* monoclinic HfO2 (P21/c), C on O's site next to La on Hf's site, charge -1, at a 4-fold site of O, C1 symmetry, atom: the defect's C, with 1 O, 3 Hf and 1 La as neighbours: r²SCAN largest eigenvalue of the on-site force-constant matrix (all other atoms held fixed) 31.7 eV/Å², middle eigenvalue of the on-site force-constant matrix with all other atoms held fixed 16.1 eV/Å², on-site force constant along the softest direction (all other atoms fixed) 12.3 eV/Å²